TiO₂ with a rutile-type crystal structure ((111) film clamped to the lattice of SnO2, space group Cc, the ideal rutile cell's axes a ≤ b) was studied in GGA-PBEsol (remark: not checked against measurements; the cell is polar, so this may be a frozen ferroelectric's response; undoped rutile TiO2 comes out much too soft), where its ionic polarization from formal charges equals 31.0 μC/cm².
perovskite BaTiO3 with 1 Ge for Ti in 8 formula units (stress-free, space group R3m, pseudocubic axes a ≤ b ≤ c) was studied in GGA-PBEsol (remark: not checked against measurements; the cell is polar, so this may be a frozen ferroelectric's response; includes local shifts around the defects), where its ionic polarization from formal charges equals 16.6 μC/cm².
perovskite SrTiO3 with 3 Ba for Sr in 4 formula units (lowest arrangement found, (110) film at -2% biaxial strain, space group Pmm2, pseudocubic axes a ≤ b) was studied in r²SCAN+rVV10 (remark: not checked against measurements; for one orientation of the dopants; the cell is polar, so this may be a frozen ferroelectric's response; omits the quantum motion that keeps real SrTiO3 non-polar; includes local shifts around the defects), where its ionic polarization from formal charges equals 19.1 μC/cm².
a coherent, periodic (110) multilayer of perovskite-phase SrTiO₃ and BaTiO₃ (3 and 1 cation planes in turn, stress-free, space group Pm, pseudocubic axes a ≤ b) was studied in GGA-PBEsol (remark: not checked against measurements; functionals disagree on how polar it is; the cell is polar, so this may be a frozen ferroelectric's response; its symmetry isn't settled; omits the quantum motion that keeps real SrTiO3 non-polar), where its ionic polarization from formal charges equals 16.6 μC/cm².
Within r²SCAN+rVV10, perovskite SrTiO3 ((110) film at +2% biaxial strain, space group Cc, pseudocubic axes a ≤ b) (remark: not checked against measurements; the cell is polar, so this may be a frozen ferroelectric's response; omits the quantum motion that keeps real SrTiO3 non-polar) is found to have an ionic polarization from formal charges of 21.2 μC/cm².
Ca-substituted perovskite BaTiO₃ (3 Ca on Ba sites per 8 formula units) (Pmm2 (No. 25), one unstressed SQS cell, pseudocubic setting with a ≤ b ≤ c) was studied in DFT-LDA (remark: not checked against measurements; the perovskite cell's tilts and polarity may come from its cation order; the cell is polar, so this may be a frozen ferroelectric's response; includes local shifts around the defects), where its ionic polarization from formal charges equals 30.7 μC/cm².
Within DFT-LDA, rutile TiO₂:Be (1 Be_Ti + 1 Be_i per 8 f.u.) (lowest-energy arrangement identified, zero stress, space group P1, ideal rutile cell setting with a ≤ b) (remark: not checked against measurements; the rutile cell is partly reconstructed; the cell is polar, so this may be a frozen ferroelectric's response; undoped rutile TiO2 comes out much too soft; includes local shifts around the defects) is found to have an ionic polarization from formal charges of 33.4 μC/cm².
an anatase TiO₂ supercell of 8 formula units with 1 Y and 1 Sb substituting for Ti (lowest in energy of the arrangements tried, cell shape and volume relaxed, space group P1, parent anatase cell axes with a ≤ b) was studied in r²SCAN+rVV10 (remark: not checked against measurements; functionals disagree on whether it's polar; the cell is polar, so this may be a frozen ferroelectric's response; includes local shifts around the defects), where its ionic polarization from formal charges equals 6.6 μC/cm².
perovskite SrTiO3 with 4 La for Sr and 4 Sc for Ti in 8 formula units (one quasi-random cell, stress-free, space group P1, pseudocubic axes a ≤ b ≤ c) was studied in r²SCAN+rVV10 (remark: not checked against measurements; the cell is polar, so this may be a frozen ferroelectric's response; omits the quantum motion that keeps real SrTiO3 non-polar; includes local shifts around the defects), where its ionic polarization from formal charges equals 10.4 μC/cm².
Hf-substituted perovskite SrTiO₃ (1 Hf on Ti sites per 4 formula units) ((110) film coherently strained to SrRuO₃, space group P1, pseudocubic axes with a ≤ b) was studied in DFT-LDA (remark: not checked against measurements; for one orientation of the dopants; the cell is polar, so this may be a frozen ferroelectric's response; omits the quantum motion that keeps real SrTiO3 non-polar; includes local shifts around the defects), where its ionic polarization from formal charges equals 7.0 μC/cm².
Within DFT-LDA, KTaO₃ with the perovskite structure (epitaxial (001) film, -3% in-plane biaxial strain, I4cm symmetry, axes apc ≤ bpc) (remark: not checked against measurements; functionals give different space groups; the cell is polar, so this may be a frozen ferroelectric's response; the soft mode is very sensitive to the pseudopotentials) is found to have an ionic polarization from formal charges of 24.2 μC/cm².
Within GGA-PBEsol, perovskite SrTiO₃ with 1 V_Ti + 2 V_O per 4 f.u. (lowest-energy configuration found, zero stress, space group P1, pseudocubic axes with a ≤ b ≤ c) (remark: not checked against measurements; functionals disagree on whether it's polar; the cell is polar, so this may be a frozen ferroelectric's response; omits the quantum motion that keeps real SrTiO3 non-polar; includes local shifts around the defects) is found to have an ionic polarization from formal charges of 16.8 μC/cm².